DFT results

clean Si(001)-2×1, with its top layer of As, reaction GaCH3(g) → GaCH3* (adsorption of a growth species), 2.36 nm² cell by r2SCAN+rVV10 (remark: a bond of the slab itself opens) → shortest bond from the adsorbed Ga to the surface's As 2.43 Å, Hirshfeld charge of the adsorbed Ga atom 0.29 e, Hirshfeld charge of the adsorbed C atom -0.23 e